Calculated properties

TlF in No. 194; DFT-LDA (remark: doubtful: it includes the strain energy of another functional's geometry); energy relative to the Pbcm structure: 108.4 meV/atom